First-principles data

| Compound | Case | Functional | Remark | Result |
|---|---|---|---|---|
| gas-phase reaction MoOF4 + Si(OOH)(OSiH3)3 → MoO(OOSi(OSiH3)3)F3 + HF | second reactant: a molecular model of a hydroperoxide; surface modeled: silica | PBE0-D3(BJ)//ωB97X-D3(BJ) | not checked against measurements; the new group bends back onto the metal, which a surface may not allow | 298 K reaction enthalpy 3.5 kJ/mol |
| gas-phase reaction Mo(NtBu)2(OtBu)2 → Mo(NtBu)2(OH)(OtBu) + Me2C=CH2 | - | ωB97M(2)//PBE0-D3(BJ) | not checked against measurements | ΔH_298K for the reaction 80.2 kJ/mol |
| gas-phase reaction WO2F → WO2 + F | - | rev-vdW-DF2//PBE0-D3(BJ) | - | ΔH_298K of reaction 611.9 kJ/mol |
| gas-phase reaction Mo(cyclo[CH2CHCHCHCHCHCH])(CO)2 + C6H5OH → MoH(cyclo[CH2CHCHCHCHCHCH])(OC6H5)(CO)2 | second reactant: a molecular model of a phenolic hydroxyl; surface modeled: an oxidised carbon mask, or a resist | ωB97M-V//ωB97X-D3(BJ) | not checked against measurements; a species has a lower, rearranged form | 298 K reaction enthalpy -71.6 kJ/mol; Gibbs free energy of reaction at 100 °C and 1 bar 0.6 kJ/mol; Gibbs free energy of reaction at 200 °C and 1 bar 21.1 kJ/mol; Gibbs free energy of reaction at 300 °C and 1 bar 41.6 kJ/mol; Gibbs free energy of reaction at 400 °C and 1 bar 62.0 kJ/mol |
| gas-phase reaction Rh(acac)(cod) → Rh(acac) + cod | acac: acetylacetonate, cod: 1,5-cyclooctadiene | CCSD(T)//PBE0-D3(BJ) | not checked against measurements; a ground state's spin is unsure | ΔH_298K of reaction 398.3 kJ/mol |
| the gas-phase insertion SiH(CH3)3 + SiHCl → CH3Si(CH3)2SiH2Cl | - | PBE0-D3(BJ)//ωB97X-D3(BJ) | - | 298 K reaction enthalpy -204.7 kJ/mol |
| gas-phase oxidative addition Pt(acac)2 + NH3 → PtH(acac)2(NH2) | acac: acetylacetonate | PBE0-D3(BJ)//ωB97X-D3(BJ) | the same calculation in ωB97M-V missed its lab check on transition metals' reaction enthalpies; a species has a lower, rearranged form | 298 K reaction enthalpy 90.3 kJ/mol |
| gas-phase reaction Si(NCO)4 + NH3 → Si(NCO)3(NH2) + HNCO | - | r2SCAN-D4//PBE0-D3(BJ) | not checked against measurements | ΔH_298K for the reaction 23.2 kJ/mol |
| gas-phase reaction Rh(iPr-amd)(C2H4)2 + NH3 → Rh(NH2)(C2H4)2 + HiPr-amd | iPr-amd: N,N'-diisopropylacetamidinato | ωB97M-V//PBE0-D3(BJ) | not checked against measurements | ΔH_298K for the reaction 124.1 kJ/mol; reaction free energy at 298 K and 1 bar 105 kJ/mol; reaction free energy at 500 K and 1 bar 92 kJ/mol; reaction free energy at 700 K and 1 bar 78 kJ/mol |
| gas-phase ligand exchange AlH(CH3)2 + AlH3 → AlH2(CH3) + AlH2(CH3) | - | ωB97M-V//ωB97X-D3(BJ) | not checked against measurements | 298 K reaction enthalpy -0.1 kJ/mol; Gibbs free energy of reaction at 100 °C and 1 bar -6.0 kJ/mol; Gibbs free energy of reaction at 200 °C and 1 bar -7.6 kJ/mol; Gibbs free energy of reaction at 300 °C and 1 bar -9.2 kJ/mol; Gibbs free energy of reaction at 400 °C and 1 bar -10.8 kJ/mol |
| the gas-phase reaction CH2CHCHCCCH2 → CH2CCHCCCH2 + H | - | r2SCAN-D4//PBE0-D3(BJ) | not checked against measurements | ΔH_298K of reaction 363.6 kJ/mol |
| the gas-phase ligand exchange MoI4 + Si2H6 → MoHI3 + SiH3SiH2I | - | ωB97M-V//ωB97X-D3(BJ) | not checked against measurements | 298 K reaction enthalpy 39.4 kJ/mol; Gibbs free energy of reaction at 100 °C and 1 bar 24.4 kJ/mol; Gibbs free energy of reaction at 200 °C and 1 bar 19.8 kJ/mol; Gibbs free energy of reaction at 300 °C and 1 bar 15.0 kJ/mol; Gibbs free energy of reaction at 400 °C and 1 bar 10.1 kJ/mol |
| gas-phase reaction Mo(N(CH3)2)4 + SiH3OH → Mo(N(CH3)2)3(OSiH3) + HN(CH3)2 | second reactant: a molecular model of a lone silanol, in its smallest model; surface modeled: silica | PBE0-D3(BJ)//ωB97X-D3(BJ) | not checked against measurements | 298 K reaction enthalpy -23.6 kJ/mol |
| gas-phase reaction HfCl4 + Si(OCH3)(OSiH3)3 → Hf(OSi(OSiH3)3)Cl3 + CH3Cl | second reactant: a molecular model of a methoxy group; surface modeled: silica | PBE0-D3(BJ)//ωB97X-D3(BJ) | not checked against measurements | 298 K reaction enthalpy -34.6 kJ/mol |
| gas-phase reaction MoOF2 → MoF2 + O | - | PBE0-D3(BJ) | not checked against measurements | ΔH_298K of reaction 637.9 kJ/mol; entropy of reaction at 298 K and 1 bar 138 J/(mol K) |
| gas-phase reaction Hf(CH3)2Cp2 → Hf(CH3)2Cp + Cp | - | r2SCAN+rVV10//PBE0-D3(BJ) | not checked against measurements | ΔH_298K of reaction 420.3 kJ/mol |
| gas-phase reaction V(OEt)4 → V(OH)(OEt)3 + C2H4 | - | PBE0-D3(BJ) | not checked against measurements | ΔH_298K for the reaction 79.2 kJ/mol; entropy of reaction at 298 K and 1 bar 165 J/(mol K) |
| insertion VCl$_4$(g) + SiH$_2$(g) → V(SiH$_2$Cl)Cl$_3$(g) | - | ωB97M-V//ωB97X-D3(BJ) | this method missed its lab check on transition metals' reaction enthalpies | 298 K reaction enthalpy -219.9 kJ/mol; Gibbs free energy of reaction at 100 °C and 1 bar -166.9 kJ/mol; Gibbs free energy of reaction at 200 °C and 1 bar -151.7 kJ/mol; Gibbs free energy of reaction at 300 °C and 1 bar -136.3 kJ/mol; Gibbs free energy of reaction at 400 °C and 1 bar -120.9 kJ/mol |
| the gas-phase reaction Ru(C2H5)Cp(CO)2 + Si(OH)4 → Ru(OSi(OH)3)(C2H5)(CO)2 + CpH | second reactant: a molecular model of a silanol, in a model with no Si-H; surface modeled: silica | ωB97M-V//ωB97X-D3(BJ) (ωB97X-V for some structures) | not checked against measurements; the new group bends back onto the metal, which a surface may not allow | 298 K reaction enthalpy 131.3 kJ/mol; Gibbs free energy of reaction at 100 °C and 1 bar 132.0 kJ/mol; Gibbs free energy of reaction at 200 °C and 1 bar 132.9 kJ/mol; Gibbs free energy of reaction at 300 °C and 1 bar 133.9 kJ/mol; Gibbs free energy of reaction at 400 °C and 1 bar 135.0 kJ/mol |
| gas-phase protolysis Cu(Me-amd) + HI → CuI + HMe-amd | HMe-amd: N,N'-dimethylacetamidine, Me-amd: N,N'-dimethylacetamidinate | PW6B95-D3(BJ)//ωB97X-D3(BJ) | the same calculation in ωB97M-V missed its lab check on transition metals' reaction enthalpies | 298 K reaction enthalpy -120.8 kJ/mol |
| gas-phase reaction HCOOH → CO2 + H2 | - | RPBE//PBE0-D3(BJ) | not checked against measurements | ΔH_298K of reaction -35.9 kJ/mol |
| gas-phase reaction AsH2(OtBu) → AsH2(OH) + Me2C=CH2 | - | CCSD(T)//PBE0-D3(BJ) | not checked against measurements | ΔH_298K for the reaction 63.4 kJ/mol |
| gas-phase proton-transfer reaction AlH(CH$_3$)$_2$ + N$_2$H$_4$ → Al(NH$_2$NH)(CH$_3$)$_2$ + H$_2$ | - | PW6B95-D3(BJ)//ωB97X-D3(BJ) | - | 298 K reaction enthalpy -90.4 kJ/mol |
| the gas-phase abstraction Ir(EtCp)(chd) + H → Ir(cyclo[CH2CHCHCHCHCH])(EtCp) + H2 | chd: 1,3-cyclohexadiene | r2SCAN-D4//ωB97X-D3(BJ) | the same calculation in ωB97M-V missed its lab check on transition metals' reaction enthalpies | 298 K reaction enthalpy -75.7 kJ/mol |